Simulation summary

Crystal, System, Method, Remark, Isotropic ¹¹⁵In HFCC [MHz], Weakest principal hyperfine coupling to the indium-115 nucleus [MHz], A_mid(¹¹⁵In) (hyperfine principal value of intermediate magnitude) [MHz], Principal hyperfine parameter Aii of ¹¹⁵In (largest in magnitude) [MHz]
InGaZnO4 in the amorphous state, "In atom (neighbours O at 2.04, 2.18, 2.18 and 2.22 Å; nearest metal Zn at 2.83 Å; 2.55 Å from the defect) at an O vacancy holding one H (charge 0; as H on metal; the missing O was bonded to 1 In and 3 Zn; nearest metals Zn at 1.7 Å, Zn at 1.9 Å, Zn at 2.6 Å, In at 2.7 Å and Ga at 3.2 Å)", LAK on r²SCAN geometries, not checked against measurements; a learned potential made the glass; the isotropic part lacks core polarization; this form is never the stable one in HSE06, 1227, 1160, 1164, 1357